Computed values

crystal & symmetry & method & elastic stiffness constant C$_{44}$ [GPa] & ν$_{H}$ & speed of sound (longitudinal, polycrystalline) [km/s] & speed of sound (shear waves, polycrystal) [km/s] & elastic Debye temperature θ$_{D}$ [K] \\
\hline
Ag2CuAsTe4 & I-4 & PET-MAD-S 1.6 (machine-learned potential) & 17.90 & 0.371 & 3.212 & 1.456 & 157.6 \\
trigonal Fe$_{3}$Co$_{2}$Ni$_{5}$ & P3m1, no. 156 & EAM (force field) & 44.40 & 0.337 & 5.104 & 2.530 & 378.2 \\
tetragonal Fe$_{2}$Ir$_{5}$Ni$_{2}$Si & P4/mmm, no. 123 & PET-OMat-S (machine-learned potential) & 142.1 & 0.280 & 4.801 & 2.654 & 373.9 \\
tetragonal Ti$_{6}$MoFe & I4/mmm, no. 139 & EAM (force field) & 86.78 & 0.355 & 5.747 & 2.725 & 358.9 \\